compound & space group & system & theory & result \\
\hline
L10 AuCu & - & vanadium dopant on a Cu site, substitution level 1/16 & DFT (PBEsol) & electronic DOS in a window of about ±0.4 eV centered on the Fermi energy 0.389 states/eV per atom; spin polarization near the Fermi level 15.41 %; total spin moment m$_s$ of the cell 2.139 Bohr magnetons; maximum local spin moment 1.869 Bohr magnetons \\
Ca2Pt3Cu & R-3m & neutral Cu vacancy, 24-atom cell & DFT (PBEsol) & electronic DOS in a window of about ±0.4 eV centered on the Fermi energy 0.509 states/eV per atom \\